Calculated properties

zinc-blende AlAs (No. 216) by B3LYP → calculated smallest direct gap 3.445 eV; vs measured: smallest direct gap = 3.0 eV (zincblende)
C4H8N2O2Se (No. 2) by r2SCAN+D3(BJ)-ATM → calculated smallest direct gap 2.714 eV
MgTiF6 (P-31c) by hybrid DFT (HSE06) → calculated smallest direct gap 7.036 eV
Si6H18F2N2Pd (No. 12) by hybrid DFT (HSE06) (remark: doubtful: the step to a band edge, which was taken from another method's bands, may not hold here) → calculated smallest direct gap 4.209 eV
Pb2MgSe3 (Immm), +3% biaxial strain in the (001) plane by EV93 → calculated smallest direct gap 1.462 eV
Mg2ZnBN3 (No. 194), -1.5% isotropic strain within the (0001) plane by hybrid DFT (HSE06) → calculated smallest direct gap 2.166 eV, hole mass (harmonic mean over directions) 0.510 m_e, energy relative to the unstrained cell 4.614 meV/atom, mean in-plane stress, positive in tension -4.158 GPa
Pb4ZnSe2Te3 (I4mm) by DFT (r2SCAN) → calculated smallest direct gap 0.840 eV
Sr3MgO4 (Pm-3m) by LDA (VWN) → calculated smallest direct gap 2.041 eV
HgZn4S3Se2 (No. 44) by DFT (PBEsol) → calculated smallest direct gap 0.925 eV
C4H6N6Se3 (No. 15) by mBEEF → calculated smallest direct gap 1.412 eV
C4H4Cl2 (No. 2), external pressure of 4.5 GPa by TASK → calculated smallest direct gap 2.669 eV
Cs2Na2Mg4Sb3As (No. 107) by DFT (PBEsol) → calculated smallest direct gap 0.747 eV
MgPb3Se2Te2 (No. 65) by CAM-B3LYP → calculated smallest direct gap 2.981 eV, median energy of the optical transitions 5.437 eV
UAs2O6 (P-3m1) by DFT (r2SCAN) → calculated smallest direct gap 1.685 eV
LiSr2CuO4 (No. 123), at the lattice parameters of LiSr2AgO4 by hybrid DFT (HSE06) → calculated smallest direct gap 2.216 eV
Si3GeC4 (No. 38), external pressure of 3 GPa by hybrid DFT (HSE06) → calculated smallest direct gap 3.566 eV